Relaxed structures from a DFT study of SiH3CH3 adsorbed on Ni/Si-terminated NiSi(111) precovered with 0.6 iPr-dad per nm²

They can include metastable forms and reference structures, such as a clean host or a free molecule. Learned potentials proposed many of the starting structures, and made any amorphous part.

A slab (C9H22N2Ni56Si65), relaxed in rev-vdW-DF2 with the first 68 atoms held:
154
Lattice="12.7812 0 0 -2.3901 12.0786 0 0 0 27.5" pbc="T T F"
Si 12.391 1.375 6
Si 5.402 4.395 6
Si 11.195 7.415 6
Si 4.207 10.434 6
Ni 7.761 0.351 6.214
Ni 0.773 3.371 6.214
Ni 6.566 6.391 6.214
Ni -0.422 9.41 6.214
Si 2.795 2.331 6.349
Si 8.588 5.351 6.349
Si 1.6 8.37 6.349
Si 7.393 11.39 6.349
Si 8.068 2.721 6.425
Si 1.08 5.741 6.425
Si 6.873 8.76 6.425
Si -0.115 11.78 6.425
Ni 10.09 1.681 6.56
Ni 3.102 4.701 6.56
Ni 8.895 7.721 6.56
Ni 1.907 10.74 6.56
Si 5.46 0.657 6.774
Si 11.253 3.677 6.774
Si 4.265 6.697 6.774
Si 10.058 9.716 6.774
Ni 4.741 2.824 7.511
Ni 10.534 5.844 7.511
Ni 3.546 8.863 7.511
Ni 9.339 11.883 7.511
Ni 1.213 1.257 7.78
Ni 7.007 4.277 7.78
Ni 0.018 7.296 7.78
Ni 5.811 10.316 7.78
Si 7.483 0.404 8.517
Si 0.494 3.424 8.517
Si 6.288 6.443 8.517
Si -0.701 9.463 8.517
Ni 8.646 2.4 8.731
Ni 1.658 5.42 8.731
Ni 7.451 8.439 8.731
Ni 0.463 11.459 8.731
Si 10.668 1.36 8.866
Si 3.16 1.75 8.942
Si 3.68 4.379 8.866
Si 8.953 4.77 8.942
Si 9.473 7.399 8.866
Si 1.965 7.789 8.942
Si 2.485 10.419 8.866
Si 7.758 10.809 8.942
Ni 5.182 0.71 9.077
Ni 10.975 3.73 9.077
Ni 3.987 6.749 9.077
Ni 9.78 9.769 9.077
Si 6.345 2.706 9.291
Si -0.643 5.725 9.291
Si 5.15 8.745 9.291
Si -1.838 11.765 9.291
Ni -0.167 1.853 10.028
Ni 5.627 4.873 10.028
Ni -1.362 7.892 10.028
Ni 4.432 10.912 10.028
Ni 9.087 0.286 10.296
Ni 2.099 3.305 10.296
Ni 7.892 6.325 10.296
Ni 0.903 9.345 10.296
Si 8.368 2.453 11.033
Si 1.38 5.472 11.033
Si 7.173 8.492 11.033
Si 0.185 11.512 11.033
Ni 9.533 4.438 11.213
Ni 2.531 7.46 11.229
Ni 8.328 10.48 11.232
Ni 3.731 1.45 11.259
Si 5.739 0.367 11.413
Si 11.021 0.768 11.441
Si 11.537 3.395 11.411
Si 4.552 6.411 11.406
Si 10.335 9.407 11.416
Si 4.044 3.811 11.454
Si 9.832 6.785 11.492
Si 2.831 9.831 11.492
Ni 6.059 2.749 11.582
Ni -0.918 5.752 11.576
Ni 4.855 8.781 11.568
Ni -2.124 11.784 11.576
Si 1.45 1.702 11.736
Si 7.253 4.743 11.79
Si 0.245 7.776 11.779
Si 6.036 10.781 11.791
Ni 7.678 0.883 12.533
Ni 6.498 6.924 12.539
Ni -0.507 9.947 12.535
Ni 0.632 3.926 12.681
Ni 9.941 2.288 12.846
Ni 2.944 5.355 12.843
Ni 8.742 8.329 12.848
Ni 1.76 11.399 12.857
Si 9.24 4.369 13.609
Si 2.192 7.418 13.626
Si 7.982 10.367 13.634
Ni 11.485 0.386 13.653
Si 3.453 1.369 13.675
Ni 4.507 3.466 13.676
Ni 10.361 6.471 13.73
Ni 3.316 9.519 13.723
Ni 1.101 1.467 13.899
Si 6.46 2.352 13.949
Si 5.25 8.38 13.925
Si 11.917 2.644 13.976
Ni 6.849 4.625 13.972
Si -0.351 5.538 14.028
Si 4.913 5.855 13.96
Ni -0.133 7.756 13.97
Si 10.669 8.853 14.03
Ni 5.639 10.657 13.985
Si -1.812 11.303 13.982
Si 3.716 11.903 14.026
Si 9.279 0.483 14.225
Si 2.284 3.513 14.208
Si 8.115 6.519 14.255
Si 1.105 9.631 14.252
N 11.967 3.274 15.608
C -0.312 4.606 15.857
N 2.102 4.128 15.967
H 4.173 4.056 16.028
H 11.035 1.577 16.3
H 8.671 9.776 16.312
H 9.327 3.388 16.365
C 1.026 4.738 16.409
H -1.016 5.215 16.448
C 11.315 2.561 16.725
H 3.453 6.387 16.729
C 3.365 4.206 16.767
H 5.623 9.528 16.939
H 3.265 2.077 17.21
C 10.029 3.242 17.2
H 1.161 5.456 17.227
C 3.592 5.555 17.439
H 6.454 8.013 17.363
H 0.406 1.777 17.502
Si 7.974 9.962 17.622
C 3.401 3.031 17.742
H 10.227 4.223 17.661
C 6.324 9.068 17.651
H 4.631 5.593 17.796
H 7.795 11.432 17.846
C 12.293 2.302 17.869
H 9.534 2.614 17.956
H 4.374 3.005 18.253
H -0.172 3.246 18.346
H 2.94 5.715 18.311
H 2.608 3.124 18.5
H 11.814 1.683 18.642
H 5.872 9.1 18.654
H 8.872 9.44 18.699

A slab (C9H22N2Ni56Si65), relaxed in rev-vdW-DF2 with the first 68 atoms held:
154
Lattice="12.7812 0 0 -2.3901 12.0786 0 0 0 27.5" pbc="T T F"
Si 12.391 1.375 6
Si 5.402 4.395 6
Si 11.195 7.415 6
Si 4.207 10.434 6
Ni 7.761 0.351 6.214
Ni 0.773 3.371 6.214
Ni 6.566 6.391 6.214
Ni -0.422 9.41 6.214
Si 2.795 2.331 6.349
Si 8.588 5.351 6.349
Si 1.6 8.37 6.349
Si 7.393 11.39 6.349
Si 8.068 2.721 6.425
Si 1.08 5.741 6.425
Si 6.873 8.76 6.425
Si -0.115 11.78 6.425
Ni 10.09 1.681 6.56
Ni 3.102 4.701 6.56
Ni 8.895 7.721 6.56
Ni 1.907 10.74 6.56
Si 5.46 0.657 6.774
Si 11.253 3.677 6.774
Si 4.265 6.697 6.774
Si 10.058 9.716 6.774
Ni 4.741 2.824 7.511
Ni 10.534 5.844 7.511
Ni 3.546 8.863 7.511
Ni 9.339 11.883 7.511
Ni 1.213 1.257 7.78
Ni 7.007 4.277 7.78
Ni 0.018 7.296 7.78
Ni 5.811 10.316 7.78
Si 7.483 0.404 8.517
Si 0.494 3.424 8.517
Si 6.288 6.443 8.517
Si -0.701 9.463 8.517
Ni 8.646 2.4 8.731
Ni 1.658 5.42 8.731
Ni 7.451 8.439 8.731
Ni 0.463 11.459 8.731
Si 10.668 1.36 8.866
Si 3.16 1.75 8.942
Si 3.68 4.379 8.866
Si 8.953 4.77 8.942
Si 9.473 7.399 8.866
Si 1.965 7.789 8.942
Si 2.485 10.419 8.866
Si 7.758 10.809 8.942
Ni 5.182 0.71 9.077
Ni 10.975 3.73 9.077
Ni 3.987 6.749 9.077
Ni 9.78 9.769 9.077
Si 6.345 2.706 9.291
Si -0.643 5.725 9.291
Si 5.15 8.745 9.291
Si -1.838 11.765 9.291
Ni -0.167 1.853 10.028
Ni 5.627 4.873 10.028
Ni -1.362 7.892 10.028
Ni 4.432 10.912 10.028
Ni 9.087 0.286 10.296
Ni 2.099 3.305 10.296
Ni 7.892 6.325 10.296
Ni 0.903 9.345 10.296
Si 8.368 2.453 11.033
Si 1.38 5.472 11.033
Si 7.173 8.492 11.033
Si 0.185 11.512 11.033
Ni 3.731 1.419 11.229
Ni 2.546 7.464 11.223
Ni 8.324 10.478 11.231
Ni 9.525 4.469 11.259
Si 5.739 0.35 11.416
Si 11.532 3.386 11.412
Si 4.035 3.784 11.443
Si 4.548 6.413 11.412
Si 10.346 9.429 11.414
Si 11.015 0.771 11.49
Si 9.837 6.832 11.454
Si 2.852 9.812 11.478
Ni 6.061 2.725 11.579
Ni -0.93 5.767 11.582
Ni 4.877 8.77 11.578
Ni -2.133 11.8 11.568
Si 7.245 4.721 11.735
Si 1.438 1.722 11.791
Si 0.263 7.758 11.781
Si 6.039 10.796 11.779
Ni 7.677 0.887 12.536
Ni 0.691 3.9 12.533
Ni -0.495 9.952 12.554
Ni 6.428 6.941 12.678
Ni 2.954 5.297 12.844
Ni 8.736 8.373 12.846
Ni 1.758 11.351 12.841
Ni 9.944 2.336 12.856
Si 3.382 1.31 13.619
Si 2.245 7.358 13.621
Si 7.988 10.437 13.628
Ni 11.496 0.461 13.723
Ni 4.497 3.404 13.659
Si 9.245 4.383 13.674
Ni 10.301 6.48 13.673
Ni 3.378 9.474 13.718
Ni 6.894 4.482 13.896
Si -0.527 5.366 13.947
Si -1.747 11.405 13.935
Ni 1.04 1.598 13.985
Si 6.373 2.242 13.986
Si 11.899 2.84 14.026
Si 4.932 5.662 13.977
Ni -0.145 7.639 13.963
Si 5.459 8.556 14.024
Si 10.702 8.868 13.97
Ni 5.66 10.773 13.969
Si 3.683 11.867 14.031
Si 2.288 3.503 14.234
Si 8.079 6.525 14.204
Si 1.143 9.516 14.182
Si 9.285 0.572 14.256
N 4.971 6.306 15.606
C 5.491 7.631 15.854
H 9.97 7.043 16.031
N 7.901 7.13 15.967
H 0.22 10.765 16.004
H 3.993 4.633 16.291
H 2.347 6.501 16.394
C 6.83 7.747 16.411
H 4.794 8.249 16.443
H 3.361 1.628 16.729
C 4.309 5.603 16.722
C 9.162 7.185 16.771
H 9.274 9.364 16.773
H 4.733 0.554 17.102
H 9.044 5.048 17.173
C 3.051 6.32 17.22
H 6.969 8.457 17.235
C 3.714 0.837 17.408
Si 0.175 11.435 17.357
H 6.163 4.75 17.47
C 9.4 8.519 17.468
C 9.188 5.991 17.723
H 3.286 7.287 17.694
H -1.24 11.815 17.653
H 10.437 8.538 17.833
C 5.292 5.301 17.853
H 2.542 5.698 17.972
H 10.161 5.947 18.233
H 5.646 6.23 18.333
H 8.744 8.671 18.339
H 3.763 1.254 18.426
H 0.6 10.398 18.35
H 8.395 6.075 18.483
H 4.803 4.693 18.629

A slab (C9H22N2Ni56Si65), relaxed in rev-vdW-DF2 with the first 68 atoms held:
154
Lattice="12.7812 0 0 -2.3901 12.0786 0 0 0 27.5" pbc="T T F"
Si 12.391 1.375 6
Si 5.402 4.395 6
Si 11.195 7.415 6
Si 4.207 10.434 6
Ni 7.761 0.351 6.214
Ni 0.773 3.371 6.214
Ni 6.566 6.391 6.214
Ni -0.422 9.41 6.214
Si 2.795 2.331 6.349
Si 8.588 5.351 6.349
Si 1.6 8.37 6.349
Si 7.393 11.39 6.349
Si 8.068 2.721 6.425
Si 1.08 5.741 6.425
Si 6.873 8.76 6.425
Si -0.115 11.78 6.425
Ni 10.09 1.681 6.56
Ni 3.102 4.701 6.56
Ni 8.895 7.721 6.56
Ni 1.907 10.74 6.56
Si 5.46 0.657 6.774
Si 11.253 3.677 6.774
Si 4.265 6.697 6.774
Si 10.058 9.716 6.774
Ni 4.741 2.824 7.511
Ni 10.534 5.844 7.511
Ni 3.546 8.863 7.511
Ni 9.339 11.883 7.511
Ni 1.213 1.257 7.78
Ni 7.007 4.277 7.78
Ni 0.018 7.296 7.78
Ni 5.811 10.316 7.78
Si 7.483 0.404 8.517
Si 0.494 3.424 8.517
Si 6.288 6.443 8.517
Si -0.701 9.463 8.517
Ni 8.646 2.4 8.731
Ni 1.658 5.42 8.731
Ni 7.451 8.439 8.731
Ni 0.463 11.459 8.731
Si 10.668 1.36 8.866
Si 3.16 1.75 8.942
Si 3.68 4.379 8.866
Si 8.953 4.77 8.942
Si 9.473 7.399 8.866
Si 1.965 7.789 8.942
Si 2.485 10.419 8.866
Si 7.758 10.809 8.942
Ni 5.182 0.71 9.077
Ni 10.975 3.73 9.077
Ni 3.987 6.749 9.077
Ni 9.78 9.769 9.077
Si 6.345 2.706 9.291
Si -0.643 5.725 9.291
Si 5.15 8.745 9.291
Si -1.838 11.765 9.291
Ni -0.167 1.853 10.028
Ni 5.627 4.873 10.028
Ni -1.362 7.892 10.028
Ni 4.432 10.912 10.028
Ni 9.087 0.286 10.296
Ni 2.099 3.305 10.296
Ni 7.892 6.325 10.296
Ni 0.903 9.345 10.296
Si 8.368 2.453 11.033
Si 1.38 5.472 11.033
Si 7.173 8.492 11.033
Si 0.185 11.512 11.033
Ni 3.728 1.423 11.227
Ni 9.514 4.443 11.236
Ni 8.336 10.486 11.221
Ni 2.538 7.484 11.265
Si 5.775 0.374 11.377
Si 11.529 3.379 11.389
Si 4.562 6.422 11.414
Si 9.823 6.817 11.439
Si 10.347 9.446 11.404
Si 2.857 9.841 11.44
Si 11.024 0.76 11.471
Si 4.041 3.822 11.469
Ni 6.03 2.731 11.603
Ni -0.931 5.749 11.575
Ni 4.869 8.797 11.589
Ni -2.106 11.801 11.589
Si 0.254 7.746 11.741
Si 1.444 1.734 11.827
Si 7.219 4.751 11.807
Si 6.055 10.794 11.792
Ni 0.697 3.902 12.527
Ni 6.498 6.945 12.542
Ni 7.705 0.906 12.565
Ni -0.582 9.985 12.703
Ni 9.935 2.308 12.848
Ni 8.751 8.35 12.839
Ni 1.754 11.374 12.782
Ni 2.978 5.378 12.857
Si 4.109 1.478 13.541
Si 9.195 4.375 13.624
Ni 10.316 6.444 13.646
Si 8.02 10.413 13.61
Ni 11.522 0.436 13.695
Si 2.25 7.426 13.68
Ni 3.304 9.527 13.675
Ni 4.617 3.634 13.777
Ni -0.09 7.546 13.906
Si 3.727 11.901 13.945
Si 6.615 2.463 13.954
Si 11.82 2.884 13.986
Si 2.399 3.467 14.031
Ni 6.884 4.724 14.022
Si -0.567 5.311 13.976
Si 5.262 8.424 13.961
Si 10.711 8.688 13.994
Ni 5.653 10.685 13.98
Ni 0.949 1.776 14.135
Si 4.933 5.957 14.058
Si -1.631 11.555 14.064
Si 8.122 6.604 14.241
Si 1.08 9.59 14.212
Si 9.314 0.499 14.281
H 1.973 0.584 14.467
N 10.73 9.301 15.631
C -1.564 10.639 15.878
N 0.871 10.208 15.966
H 2.942 10.158 16.043
Si 0.98 2.597 16.327
H 9.815 7.597 16.326
H 8.11 9.419 16.411
C -0.22 10.78 16.426
H 1.174 4.086 16.525
H 10.515 11.224 16.494
C 10.096 8.58 16.75
H 4.573 0.398 16.756
C 2.129 10.295 16.777
H 2.155 1.962 17.031
H 11.361 2.755 17.04
H 11.948 1.091 17.209
H 2.049 8.161 17.208
C 8.814 9.258 17.241
H -0.095 11.476 17.265
C 12.224 2.147 17.352
H -0.803 7.798 17.506
C 2.334 11.642 17.458
C 2.171 9.114 17.744
H 9.019 10.232 17.716
H 3.371 11.692 17.821
C 11.088 8.323 17.883
H 8.32 8.623 17.992
H 3.142 9.095 18.26
H 1.675 11.789 18.328
H -0.37 2.327 18.422
H -1.372 9.267 18.354
H 1.374 9.194 18.5
H 10.621 7.706 18.665

A slab (C9H22N2Ni56Si65), relaxed in rev-vdW-DF2 with the first 68 atoms held:
154
Lattice="12.7812 0 0 -2.3901 12.0786 0 0 0 27.5" pbc="T T F"
Si 12.391 1.375 6
Si 5.402 4.395 6
Si 11.195 7.415 6
Si 4.207 10.434 6
Ni 7.761 0.351 6.214
Ni 0.773 3.371 6.214
Ni 6.566 6.391 6.214
Ni -0.422 9.41 6.214
Si 2.795 2.331 6.349
Si 8.588 5.351 6.349
Si 1.6 8.37 6.349
Si 7.393 11.39 6.349
Si 8.068 2.721 6.425
Si 1.08 5.741 6.425
Si 6.873 8.76 6.425
Si -0.115 11.78 6.425
Ni 10.09 1.681 6.56
Ni 3.102 4.701 6.56
Ni 8.895 7.721 6.56
Ni 1.907 10.74 6.56
Si 5.46 0.657 6.774
Si 11.253 3.677 6.774
Si 4.265 6.697 6.774
Si 10.058 9.716 6.774
Ni 4.741 2.824 7.511
Ni 10.534 5.844 7.511
Ni 3.546 8.863 7.511
Ni 9.339 11.883 7.511
Ni 1.213 1.257 7.78
Ni 7.007 4.277 7.78
Ni 0.018 7.296 7.78
Ni 5.811 10.316 7.78
Si 7.483 0.404 8.517
Si 0.494 3.424 8.517
Si 6.288 6.443 8.517
Si -0.701 9.463 8.517
Ni 8.646 2.4 8.731
Ni 1.658 5.42 8.731
Ni 7.451 8.439 8.731
Ni 0.463 11.459 8.731
Si 10.668 1.36 8.866
Si 3.16 1.75 8.942
Si 3.68 4.379 8.866
Si 8.953 4.77 8.942
Si 9.473 7.399 8.866
Si 1.965 7.789 8.942
Si 2.485 10.419 8.866
Si 7.758 10.809 8.942
Ni 5.182 0.71 9.077
Ni 10.975 3.73 9.077
Ni 3.987 6.749 9.077
Ni 9.78 9.769 9.077
Si 6.345 2.706 9.291
Si -0.643 5.725 9.291
Si 5.15 8.745 9.291
Si -1.838 11.765 9.291
Ni -0.167 1.853 10.028
Ni 5.627 4.873 10.028
Ni -1.362 7.892 10.028
Ni 4.432 10.912 10.028
Ni 9.087 0.286 10.296
Ni 2.099 3.305 10.296
Ni 7.892 6.325 10.296
Ni 0.903 9.345 10.296
Si 8.368 2.453 11.033
Si 1.38 5.472 11.033
Si 7.173 8.492 11.033
Si 0.185 11.512 11.033
Ni 3.741 1.419 11.214
Ni 9.519 4.439 11.228
Ni 2.536 7.459 11.229
Ni 8.329 10.508 11.258
Si 5.744 0.374 11.412
Si 11.539 3.391 11.407
Si 4.543 6.388 11.416
Si 10.337 9.425 11.412
Si 2.838 9.826 11.445
Si 11.032 0.791 11.455
Si 4.041 3.767 11.487
Si 9.821 6.81 11.493
Ni 6.072 2.731 11.575
Ni -0.936 5.761 11.571
Ni 4.864 8.766 11.578
Ni -2.124 11.808 11.582
Si 6.049 10.761 11.736
Si 1.461 1.722 11.787
Si 7.234 4.756 11.778
Si 0.243 7.761 11.792
Ni 0.702 3.905 12.539
Ni 6.482 6.928 12.535
Ni -0.504 9.941 12.532
Ni 7.62 0.905 12.681
Ni 9.931 2.334 12.844
Ni 2.95 5.309 12.847
Ni 1.758 11.345 12.847
Ni 8.749 8.377 12.856
Si 3.446 1.343 13.611
Si 9.183 4.399 13.626
Si 2.192 7.354 13.623
Ni 11.494 0.444 13.675
Ni 4.57 3.446 13.72
Ni 10.306 6.499 13.724
Ni 3.304 9.448 13.662
Si 8.048 10.426 13.673
Si -0.543 5.359 13.94
Ni 5.697 10.527 13.897
Si -1.726 11.405 13.949
Ni 1.052 1.599 13.966
Si 6.644 2.522 14.027
Si 11.899 2.833 13.963
Ni 6.857 4.738 13.968
Si 4.879 5.833 14.025
Ni -0.151 7.636 13.987
Si 5.181 8.286 13.984
Si 10.706 8.88 14.023
Si 3.734 11.708 13.983
Si 9.271 0.49 14.207
Si 2.323 3.487 14.233
Si 1.097 9.543 14.228
Si 8.095 6.612 14.253
N 6.163 0.273 15.61
C 6.682 1.6 15.856
H 11.162 1.009 16.032
N 9.092 1.095 15.969
H 2.215 5.972 16.296
H 2.795 10.681 16.302
H 3.539 0.482 16.387
C 8.021 1.715 16.412
H 5.985 2.217 16.447
C 3.107 11.654 16.728
C 10.353 1.148 16.773
H 10.457 3.327 16.784
C 4.238 0.295 17.218
H 8.161 2.425 17.236
H 4.382 3.918 17.179
H 3.457 6.821 17.248
H 7.847 11.088 17.168
C 2.634 6.092 17.308
C 10.589 2.479 17.475
H 4.962 10.813 17.492
H 4.473 1.259 17.695
C 7.989 12.029 17.72
H 11.628 2.501 17.836
H 1.845 6.514 17.948
C 4.086 11.365 17.865
H 2.147 3.425 17.971
Si 3.237 4.449 17.983
H 1.33 11.752 17.964
H 8.961 11.984 18.231
H 6.824 0.221 18.338
H 9.935 2.624 18.349
H 9.586 0.032 18.48
H 3.596 10.763 18.645
H 3.707 4.603 19.396

A slab (C9H22N2Ni56Si65), relaxed in rev-vdW-DF2 with the first 68 atoms held:
154
Lattice="12.7812 0 0 -2.3901 12.0786 0 0 0 27.5" pbc="T T F"
Si 12.391 1.375 6
Si 5.402 4.395 6
Si 11.195 7.415 6
Si 4.207 10.434 6
Ni 7.761 0.351 6.214
Ni 0.773 3.371 6.214
Ni 6.566 6.391 6.214
Ni -0.422 9.41 6.214
Si 2.795 2.331 6.349
Si 8.588 5.351 6.349
Si 1.6 8.37 6.349
Si 7.393 11.39 6.349
Si 8.068 2.721 6.425
Si 1.08 5.741 6.425
Si 6.873 8.76 6.425
Si -0.115 11.78 6.425
Ni 10.09 1.681 6.56
Ni 3.102 4.701 6.56
Ni 8.895 7.721 6.56
Ni 1.907 10.74 6.56
Si 5.46 0.657 6.774
Si 11.253 3.677 6.774
Si 4.265 6.697 6.774
Si 10.058 9.716 6.774
Ni 4.741 2.824 7.511
Ni 10.534 5.844 7.511
Ni 3.546 8.863 7.511
Ni 9.339 11.883 7.511
Ni 1.213 1.257 7.78
Ni 7.007 4.277 7.78
Ni 0.018 7.296 7.78
Ni 5.811 10.316 7.78
Si 7.483 0.404 8.517
Si 0.494 3.424 8.517
Si 6.288 6.443 8.517
Si -0.701 9.463 8.517
Ni 8.646 2.4 8.731
Ni 1.658 5.42 8.731
Ni 7.451 8.439 8.731
Ni 0.463 11.459 8.731
Si 10.668 1.36 8.866
Si 3.16 1.75 8.942
Si 3.68 4.379 8.866
Si 8.953 4.77 8.942
Si 9.473 7.399 8.866
Si 1.965 7.789 8.942
Si 2.485 10.419 8.866
Si 7.758 10.809 8.942
Ni 5.182 0.71 9.077
Ni 10.975 3.73 9.077
Ni 3.987 6.749 9.077
Ni 9.78 9.769 9.077
Si 6.345 2.706 9.291
Si -0.643 5.725 9.291
Si 5.15 8.745 9.291
Si -1.838 11.765 9.291
Ni -0.167 1.853 10.028
Ni 5.627 4.873 10.028
Ni -1.362 7.892 10.028
Ni 4.432 10.912 10.028
Ni 9.087 0.286 10.296
Ni 2.099 3.305 10.296
Ni 7.892 6.325 10.296
Ni 0.903 9.345 10.296
Si 8.368 2.453 11.033
Si 1.38 5.472 11.033
Si 7.173 8.492 11.033
Si 0.185 11.512 11.033
Ni 3.741 1.419 11.215
Ni 9.519 4.439 11.228
Ni 2.536 7.459 11.23
Ni 8.329 10.508 11.258
Si 5.744 0.374 11.412
Si 11.538 3.391 11.407
Si 4.543 6.388 11.416
Si 10.337 9.425 11.412
Si 2.838 9.826 11.444
Si 11.032 0.791 11.454
Si 4.041 3.767 11.486
Si 9.821 6.81 11.493
Ni 6.072 2.731 11.575
Ni -0.936 5.761 11.571
Ni 4.864 8.765 11.578
Ni -2.124 11.808 11.582
Si 6.049 10.761 11.736
Si 1.461 1.722 11.786
Si 7.234 4.756 11.778
Si 0.243 7.761 11.792
Ni 0.702 3.905 12.538
Ni 6.481 6.928 12.535
Ni -0.504 9.94 12.532
Ni 7.62 0.905 12.681
Ni 9.931 2.334 12.844
Ni 2.95 5.309 12.847
Ni 1.758 11.344 12.846
Ni 8.749 8.378 12.857
Si 3.446 1.341 13.611
Si 9.182 4.399 13.626
Si 2.191 7.353 13.623
Ni 11.494 0.444 13.675
Ni 4.57 3.446 13.72
Ni 10.305 6.499 13.724
Ni 3.304 9.447 13.661
Si 8.049 10.426 13.673
Si -0.544 5.359 13.939
Ni 5.697 10.527 13.898
Si -1.727 11.405 13.949
Ni 1.052 1.598 13.965
Si 6.644 2.521 14.027
Si 11.9 2.833 13.963
Ni 6.856 4.738 13.969
Si 4.878 5.832 14.027
Ni -0.152 7.635 13.987
Si 5.181 8.286 13.984
Si 10.706 8.88 14.024
Si 3.733 11.707 13.981
Si 9.271 0.491 14.207
Si 2.323 3.486 14.23
Si 1.096 9.542 14.228
Si 8.094 6.612 14.253
N 6.165 0.271 15.609
C 6.682 1.599 15.856
H 11.162 1.014 16.029
N 9.092 1.099 15.968
H 2.094 5.919 16.289
H 2.799 10.678 16.3
H 3.545 0.482 16.395
C 8.021 1.717 16.411
H 5.984 2.214 16.447
C 3.112 11.65 16.728
C 10.355 1.157 16.771
H 10.457 3.336 16.769
C 4.245 0.289 17.223
H 8.16 2.429 17.234
H 4.27 3.87 17.165
H 3.339 6.771 17.232
H 7.852 11.099 17.177
C 2.518 6.041 17.298
C 10.591 2.492 17.465
H 4.969 10.806 17.483
H 4.482 1.251 17.705
C 7.993 12.043 17.724
H 11.63 2.517 17.823
H 1.732 6.462 17.942
C 4.095 11.357 17.861
H 2.039 3.374 17.966
Si 3.127 4.4 17.972
H 1.337 11.743 17.967
H 8.966 12.002 18.235
H 6.835 0.211 18.335
H 9.939 2.641 18.339
H 9.591 0.049 18.485
H 3.607 10.753 18.641
H 3.602 4.556 19.383
